Calculations on a neutral H interstitial in K2MgCl2I2 (I4/mmm) (35-atom cell, from the pure elements) with MACE-MPA-0 (machine-learned potential) yield a ΔEf of 1.77 eV.
With DFT (r2SCAN), we obtain for a neutral vacancy on the germanium sublattice (VGe) in La₂Ni₂GeSi (No. 187) (24-atom supercell, elemental reference states) a ΔEf of 2.83 eV.
Calculations on a neutral antimony-on-arsenic antisite (SbAs) (next to 3 Ga and 1 In) in InGa₃As₃Sb (No. 6) (32-atom supercell, elemental reference states) with DFT (r2SCAN) yield a ΔEf of 0.36 eV.
Calculations on a neutral vacancy on the hafnium sublattice (VHf) (next to 3 P) in Hf₄Bi₂AsP (No. 164) (32-atom supercell, elemental reference states) with DFT-PBEsol yield a ΔEf of 2.79 eV.
Calculations on a neutral interstitial hydrogen atom (Hᵢ) in ordered Zr₀.₆₂₅Ti₀.₃₇₅N (No. 10) (32-atom supercell, elemental reference states) with MACE-MPA-0 (machine-learned potential) yield a ΔEf of 1.08 eV.
With MACE-MPA-0 (machine-learned potential), we obtain for a neutral vacancy on the zirconium sublattice (VZr) (next to 4 C and 2 N) in HfZr₃CN₃ (No. 99) (32-atom supercell, elemental reference states) a ΔEf of 5.50 eV.
With DFT (r2SCAN), we obtain for a neutral vacancy on the molybdenum sublattice (v_Mo) in V₂Mo (No. 227) (24-atom supercell, Mo-rich conditions) a ΔEf of 5.50 eV.
Calculations on a neutral vacancy on the niobium sublattice (VNb) (site 1 of 3) in Ta₂Nb₅ (No. 139) (35-atom supercell, Nb-rich conditions) with hybrid DFT (HSE06) (remark: doubtful: it includes the strain energy of another functional's geometry) yield a ΔEf of 3.12 eV.
Calculations on the neutral hafnium self-interstitial (Hfᵢ) in MgHfNi₂Bi₂ (No. 43) (24-atom supercell, elemental reference states) with PET-OMat-S+D3(BJ) (machine-learned potential) yield a ΔEf of 2.33 eV.
Calculations on a neutral gallium-on-phosphorus antisite (GaP) (next to 4 Al) in Ga₂Al₃P₃Sb₂ (No. 44) (30-atom supercell, elemental reference states) with DFT (r2SCAN) yield a ΔEf of 2.90 eV.
Calculations on a neutral H interstitial in Mg12RhIn3 (P4/mmm) (32-atom cell, from the pure elements) with hybrid DFT (HSE06) (remark: doubtful: it includes the strain energy of another functional's geometry) yield a ΔEf of 0.04 eV.
With DFT (LDA), we obtain for a neutral vacancy on the gallium sublattice (VGa) (next to 5 Ga, 2 La and 5 Zn) in LaZn₅Ga₇ (No. 5) (26-atom supercell, elemental reference states) (remark: doubtful: it includes the strain energy of another functional's geometry) a ΔEf of 0.13 eV.
With hybrid DFT (HSE06), we obtain for a neutral zinc-on-magnesium antisite (ZnMg) in SrMg₂Zn₉ (No. 12) (36-atom supercell, elemental reference states) (remark: doubtful: it includes the strain energy of another functional's geometry) a ΔEf of 0.54 eV.
Calculations on a neutral Sn vacancy in InSnBi (P3m1) (27-atom cell, from the pure elements) with DFT (LDA) (remark: doubtful: it includes the strain energy of another functional's geometry) yield a ΔEf of 0.25 eV.
Calculations on a neutral Cr-on-Ti antisite in HfTiCr4 (F-43m) (24-atom cell, from the pure elements) with DFT (LDA) (remark: doubtful: it includes the strain energy of another functional's geometry) yield a ΔEf of 1.58 eV.
With hybrid DFT (HSE06), we obtain for a neutral Ne interstitial in IrZnIn2 (P63/mmc) (32-atom cell, from the pure elements) (remark: doubtful: it includes the strain energy of another functional's geometry) a ΔEf of 2.69 eV.
With SG4, we obtain for a neutral As vacancy (site 1 of 2) in Sn4As3S (Cmmm) (32-atom cell, from the pure elements) (remark: doubtful: it includes the strain energy of another functional's geometry) a ΔEf of 0.82 eV.
With HSE06+D3(BJ), we obtain for a neutral gallium-on-indium antisite (GaIn) (site 3 of 3) in In₃Ga₅Se₆S₂ (No. 156) (48-atom supercell, elemental reference states) (remark: doubtful: it includes the strain energy of another functional's geometry) a ΔEf of -0.26 eV.
With MACE-MPA-0 (machine-learned potential), we obtain for a neutral Sc-on-Ir antisite in Sc4IrAl3 (Pmmm) (32-atom cell, from the pure elements) a ΔEf of 2.61 eV.
Calculations on a neutral vacancy on the tellurium sublattice (VTe) in Cs₂TeCl₄I₂ (No. 139) (36-atom supercell, elemental reference states) with r2SCAN+rVV10 (remark: doubtful: it includes the strain energy of another functional's geometry) yield a ΔEf of 4.87 eV.
With rVV10, we obtain for a neutral vacancy on the selenium sublattice (v_Se) (site 2 of 10) in Ta₃MoVSe₁₀ (No. 160) (45-atom supercell, elemental reference states) a ΔEf of 1.25 eV.
Calculations on a neutral vacancy on the tellurium sublattice (VTe) in michenerite (PdBiTe) (24-atom supercell, elemental reference states) with hybrid DFT (HSE06) (remark: doubtful: it includes the strain energy of another functional's geometry) yield a ΔEf of 1.94 eV.
Calculations on a neutral S vacancy (site 7 of 8) in Hf2TaSnS8 (P3m1) (48-atom cell, from the pure elements) with optB88-vdW (remark: doubtful: it includes the strain energy of another functional's geometry) yield a ΔEf of 4.46 eV.
Calculations on a neutral vacancy on the silicon sublattice (VSi) (5-fold site) in Pt₂GeSi₂ (No. 2) (30-atom supercell, elemental reference states) with DFT (r2SCAN) yield a ΔEf of 1.88 eV.
Calculations on a neutral vacancy on the gallium sublattice (VGa) in ordered In₀.₇₅Ga₀.₂₅Sb (No. 121) (40-atom supercell, elemental reference states) with DFT-PBEsol (remark: doubtful) yield a ΔEf of 1.91 eV.
With r2SCAN+SOC, we obtain for a neutral gallium-on-zinc antisite (GaZn) in SrYZn₂Ga₂ (No. 164) (24-atom supercell, elemental reference states) a ΔEf of -0.17 eV.
Calculations on a neutral Ga vacancy (12-fold site) in CaPdGa11 (P-1) (26-atom cell, from the pure elements) with DFT-PBEsol (remark: doubtful) yield a ΔEf of 0.08 eV.
Calculations on a neutral germanium-on-rhodium antisite (GeRh) (site 3 of 3) in Sr₂Rh₅Ge₄ (No. 69) (33-atom supercell, elemental reference states) with OFR2 (remark: doubtful: it includes the strain energy of another functional's geometry) yield a ΔEf of 2.18 eV.
With SevenNet-0 (machine-learned potential), we obtain for a neutral Ca-on-Bi antisite in Ca2GaBi4 (I4/mmm) (28-atom cell, from the pure elements) a ΔEf of -0.64 eV.
Calculations on a neutral vacancy on the yttrium sublattice (VY) in YPt₂Zn (No. 123) (32-atom supercell, elemental reference states) with DFT-PBEsol yield a ΔEf of 4.02 eV.
Calculations on a neutral Sn vacancy (8-fold site) in In5Ga2Sn4 (C2/m) (33-atom cell, from the pure elements) with DFT (LDA) (remark: doubtful: it includes the strain energy of another functional's geometry) yield a ΔEf of 0.56 eV.
Calculations on a neutral vacancy on the cesium sublattice (VCs) in Cs₂NaCrF₆ (No. 225) (40-atom supercell, elemental reference states) with DFT-PBEsol yield a ΔEf of 3.77 eV.